First-principles data

Compound & Case & Method & Mean anion travel with respect to the cation sublattice [Å] & Path-averaged Z* per anion [e] \\
\hline
polar orthorhombic HfO$_2$ (space group Pca2₁) & 0% biaxially strained (111) film, homogeneous polarization reversal along the T-phase path & r2SCAN+rVV10 & 0.572 & -1.95 \\
polar Pca2₁ phase of Hf$_{0.5}$Zr$_{0.5}$O$_2$ with 3.12 cat.% Mg and compensating vacancies on 1.56% of O sites & -2% biaxially strained (001) film, disorder represented by a single Zr$_{16}$Hf$_{15}$MgO$_{63}$ SQS, concerted polarization flip along the tetragonal pathway & r2SCAN+rVV10 & 0.565 & -2.03 \\